DFT results

Calculations on InAlPtBa (space group Cm) with r2SCAN (remark: doubtful) yield an electronic density of states near the Fermi level (within about 0.4 eV) of 0.574 states/eV per atom. Calculations on PbIr2Ge (space group P-6m2) with SCAN+rVV10 (remark: doubtful) yield an electronic density of states near the Fermi level (within about 0.4 eV) of 0.411 states/eV per atom.